- GaN (space group Fm-3m), on the lattice of ScN: r2SCAN (remark: doubtful) density of electronic states g(E) within roughly 0.2 eV on either side of the Fermi level 0.050 states/eV per atom
- Ti5C2N3 (space group C2/m): PBE mean atomic volume 9.8 Å³ per atom
- monoclinic As1 Cu6 S8 Sb1 (space group Pm, monoclinic), (100) in-plane biaxial strain of -1.2%: PBE density of electronic states g(E) within roughly 0.4 eV on either side of the Fermi level 0.292 states/eV per atom, E_strain 2.633 meV per atom, mean in-plane normal stress in the tension-positive convention -1.724 GPa
- rhombohedral Ba1 O1 Pb1 S1 (space group R3m, rhombohedral), [0001] axis strained uniaxially by +1%: PBE (remark: doubtful) harmonic average of the effective mass of holes over crystal directions 1.021 m_e